Task: estimate the r²SCAN result for Sc5Ta3B4C6 (P3m1) (remark: the magnetic order is undecided).
Answer: magnetic moment 0.02 μ_B/atom

Task: estimate the r²SCAN result for hafnium nitride (Hf26N35) (C2/m).
Answer: theoretical density 10.53 g cm⁻³, formation energy ΔEcp relative to the most competing phases 43 meV/atom, crystal binding energy relative to isolated atoms 7.28 eV per atom and total density of states (TDOS) at EF 0.12 per eV per atom

Task: estimate the GGA-PBEsol result for a (210)-oriented intermetallic VW surface (Fd-3m).
Answer: work function 4.25 eV

Q: What does r²SCAN give for LaLuSi2Se6 (R3)?
A: The magnetic moment is 0.00 μ_B/atom.

Task: estimate the r²SCAN result for CsBeSiH5 (Pnnm).
Answer: theoretical density 2.02 g cm⁻³, formation energy ΔEcp relative to the most competing phases 20 meV/atom and crystal binding energy relative to isolated atoms 2.79 eV per atom

Task: estimate the r2SCAN+rVV10 result for intermetallic Cu4Be3Sn (P4/nmm).
Answer: formation energy from the elements -0.01 eV per atom

Task: estimate the r²SCAN result for H in an interstitial position (H_i) in tantalum tungsten nitride (TaWN) (P4/nmm).
Answer: binding energy Eb of one inserted H atom -0.68 eV, V(host + one H atom) − V(host) 2.0 Å3 and change in total cell magnetisation on addition of one hydrogen atom 0.00 μ_B

Q: What does r²SCAN give for substitutional P on the S site (PS) in LiLa3SiS7 (P63)?
A: The acceptor emission bandwidth at RT is 0.44 eV and the HR factor of the defect is 20.2.